Heusler LuCu2In [Fm-3m, no. 225], +2.25% shear strain between [110] and [001]
functional: PET-MAD-S 1.6 (machine-learned potential)
E(ε) − E(0): 1.574 meV atom⁻¹
shearing stress (τ): 1.321 GPa

Co2PtNiSi4 [Pm], -0.5% biaxial strain in the (001) plane
functional: GFN1-xTB (tight binding)
remark: doubtful: it relaxed to a cell whose proportions differ from the given one's by over 8%
E(ε) − E(0): 0.182 meV atom⁻¹
average of the two in-plane principal stresses (tension taken as positive): -0.904 GPa

tantalum arsenide (TaAs) [I4_1md, no. 109], -2.25% biaxial strain in the (001) plane
functional: r²SCAN
remark: doubtful
E(ε) − E(0): 19.78 meV atom⁻¹

SrZrPt4 [F-43m, no. 216], +0.75% biaxial strain in the (110) plane
functional: PET-MAD-S 1.6 (machine-learned potential)
E(ε) − E(0): -1.087 meV atom⁻¹
average of the two in-plane principal stresses (tension taken as positive): -0.158 GPa

cuprous oxide (Cu2O) [R-3m, no. 166], +1.2% uniaxial strain along [1-100]
functional: GGA-PBEsol
E(ε) − E(0): -0.034 meV atom⁻¹
uniaxial stress (tension positive): -0.048 GPa

ZrSn2PtSe8 [C2/m, no. 12], +4.5% shear strain between [001] and [010]
functional: PET-OMat-S (machine-learned potential)
E(ε) − E(0): 2.214 meV atom⁻¹
shearing stress (τ): 0.599 GPa

Ga5N2As3 [C2], -1% biaxial strain in the (100) plane
functional: PET-OMat-S (machine-learned potential)
E(ε) − E(0): 1.926 meV atom⁻¹
average of the two in-plane principal stresses (tension taken as positive): -1.720 GPa

Sr2TiRuO6 [P4/mmm, no. 123], -3% biaxial strain in the (001) plane
functional: PET-OMat-S (machine-learned potential)
E(ε) − E(0): 23.45 meV atom⁻¹
average of the two in-plane principal stresses (tension taken as positive): -10.94 GPa

LaCN2Cl [P21/m], +4.5% biaxial strain in the (001) plane, other dimensions held
functional: PET-OMAD-S (machine-learned potential)
E(ε) − E(0): 31.53 meV atom⁻¹
average of the two in-plane principal stresses (tension taken as positive): 6.181 GPa

WMoO6 [P4mm, no. 99], -0.8% uniaxial strain along [100]
functional: GGA-PBE
E(ε) − E(0): 0.587 meV atom⁻¹
uniaxial stress (tension positive): -1.610 GPa

Ni4SiGe3 [Pm, no. 6], +2% uniaxial strain along [010], other dimensions held
functional: GGA-PBEsol
remark: doubtful
E(ε) − E(0): 3.095 meV atom⁻¹

ZrTiNb2N4 [R3m, no. 160], +2% biaxial strain in the (0001) plane
functional: GGA-PBEsol
remark: doubtful
E(ε) − E(0): 11.79 meV atom⁻¹

AlBN2 [R3m, no. 160], -1% biaxial strain in the (0001) plane
functional: DFT-LDA
E(ε) − E(0): 3.178 meV atom⁻¹
average of the two in-plane principal stresses (tension taken as positive): -6.298 GPa

NaLiS2 [P63/mmc], +1.5% biaxial strain in the (0001) plane
functional: HSE
remark: doubtful: it includes the strain energy of another functional's geometry
E(ε) − E(0): 2.868 meV atom⁻¹

Ge2SiN4 [P2_1/m, no. 11], +2.4% biaxial strain in the (001) plane
functional: DFT-LDA
remark: doubtful
E(ε) − E(0): 15.57 meV atom⁻¹

Hf2SSe3, sheet, +6% biaxial strain in its plane
functional: GGA-PBE
E(ε) − E(0): 67.57 meV atom⁻¹
average in-plane stress (tensile positive): 3.940 N/m